Calculated properties

Within HSE06 on r²SCAN geometries, a Zn atom (bonded to 4 O at 1.92 to 2.03 Å) in amorphous In-Ga-Zn oxide (In:Ga:Zn = 2:1:3) (defect-free, quenched sample 7) (remark: such values missed their lab check; a learned potential made the glass) is found to have a quadrupole coupling C_Q of ⁶⁷Zn of 24.6 MHz.

Within LAK on r²SCAN geometries, a Zn atom (bonded to 5 O; 3.91 Å from the defect) at an O vacancy (charge 0; the missing O was bonded to 2 Ga and 1 Zn; nearest metals Zn at 1.5 Å, Ga at 1.8 Å, Ga at 2.1 Å, Zn at 3.1 Å and Zn at 3.3 Å) in amorphous In-Ga-Zn oxide (In:Ga:Zn = 1:1:2) (remark: such values missed their lab check; a learned potential made the glass; includes a lasting rearrangement of the glass; the sign means little, as η is near 1) is found to have a quadrupole coupling C_Q of ⁶⁷Zn of 28.9 MHz.

A Zn atom (bonded to 4 O at 1.93 to 2.10 Å) in amorphous In-Zn oxide (In:Zn = 1:2) (defect-free, quenched sample 3) was studied in DFT-r2SCAN (remark: such values missed their lab check; a learned potential made the glass), where its quadrupole coupling C_Q of ⁶⁷Zn equals 42.8 MHz and its field-gradient asymmetry η equals 0.42.

A Zn atom (bonded to 4 O; 2.22 Å from the defect) at interstitial H (charge +1; as a hydroxyl; nearest metals Zn at 2.2 Å, Ga at 2.3 Å, Zn at 2.4 Å, Zn at 2.6 Å and Ga at 2.6 Å) in amorphous gallium-zinc oxide (1:1 Ga:Zn) was studied in DFT-r2SCAN (remark: such values missed their lab check; a learned potential made the glass; the sign means little, as η is near 1), where its quadrupole coupling C_Q of ⁶⁷Zn equals 17.7 MHz and its field-gradient asymmetry η equals 0.94.

Within DFT-r2SCAN, a Zn atom (bonded to 4 O; 3.15 Å from the defect) at an O vacancy (charge 0; the missing O was bonded to 2 Ga and 1 Zn; nearest metals Ga at 1.5 Å, Ga at 1.6 Å, Zn at 2.4 Å, Zn at 3.1 Å and Ga at 3.2 Å) in amorphous Ga-Zn oxide (Ga:Zn = 2:1) (remark: such values missed their lab check; a learned potential made the glass) is found to have a quadrupole coupling C_Q of ⁶⁷Zn of -26.5 MHz and a field-gradient asymmetry η of 0.86.

A Zn atom (bonded to 4 O; 3.44 Å from the defect) at an O vacancy with one H 2.3 Å away (charge -1; as H on metal; the missing O was bonded to 2 Ga and 1 Zn; the metals nearest to the vacant site are Ga at 1.6 Å, Ga at 1.8 Å, Zn at 2.5 Å, Zn at 2.9 Å and Zn at 3.3 Å) in amorphous gallium-zinc oxide (1:5 Ga:Zn) was studied in LAK on r²SCAN geometries (remark: such values missed their lab check; a learned potential made the glass; metals trap two of the electrons, and in HSE06 such forms are almost never as stable as charge +1), where its quadrupole coupling C_Q of ⁶⁷Zn equals -17.2 MHz.

Within DFT-r2SCAN, a Zn atom (bonded to 4 O; to 5 O without the defect; 2.50 Å from the defect) at an O vacancy (charge 0; the missing O was bonded to 1 In, 1 Ga and 2 Zn; nearest metals In at 1.5 Å, Zn at 1.8 Å, Ga at 2.0 Å, Zn at 2.5 Å and Ga at 3.6 Å) in amorphous In-Ga-Zn-O (In:Ga:Zn = 1:3:2) (remark: such values missed their lab check; a learned potential made the glass) is found to have a quadrupole coupling C_Q of ⁶⁷Zn of 20.2 MHz and a field-gradient asymmetry η of 0.09.

A Zn atom (neighbours O at 1.98, 1.99 and 2.08 Å; H at 1.58 Å; nearest metal Zn at 3.00 Å; 1.58 Å from the defect) at an O vacancy holding one H (charge -1; as H on metal; the missing O was bonded to 2 In and 2 Zn; nearest metals Zn at 2.1 Å, In at 2.2 Å, In at 2.3 Å, Zn at 2.8 Å and Zn at 3.0 Å) in amorphous In-Zn oxide (In:Zn = 1:3) was studied in HSE06 on r²SCAN geometries (remark: such values missed their lab check; a learned potential made the glass; it may ionize in a larger cell; metals trap two of the electrons, and in HSE06 such forms are almost never as stable as charge +1), where its quadrupole coupling C_Q of ⁶⁷Zn equals -25.4 MHz and its field-gradient asymmetry η equals 0.51.